{"compound": "NiSi", "space_group": "Pnma", "system": "free-standing 1.28 nm thick (100) film, 20 atomic layers, both faces Si-terminated and cut 0.87 Å above the next Ni layer, with 5.4 O atoms/nm² adsorbed in an ordered layer on the top face", "method": "DFT (r2SCAN)", "remark": "not checked against measurements", "[E(slab + n O) − E(slab) − (n/2) E(O2)]/n without ZPE [eV]": -3.32}
{"compound": "NbP", "space_group": "I41md", "system": "free-standing 0.67 nm thick (100) film, 4 atomic layers, with 2.6 O atoms/nm² adsorbed in an ordered layer on the top face", "method": "RPBE on rescaled r²SCAN geometries", "remark": "not checked against measurements", "[E(slab + n O) − E(slab) − (n/2) E(O2)]/n without ZPE [eV]": -4.73}